crystal	symmetry	theory	volume per atom [Å³ per atom]
intermetallic ScIr<sub>2</sub>In	Fm-3m	LDA	16